DFT results

fcc Ir(100) capped with a thin melt-quenched IrO2 layer, layer coverage 43 nm⁻², mean over 2 configurations, surface supercell area 118 Å² / r2SCAN (remark: a learned potential made the layer) / average Ir(ads)–Ir(substrate) bond distance: 2.85 Å / d(Ir–O), mean over bonds between added atoms and substrate: 2.02 Å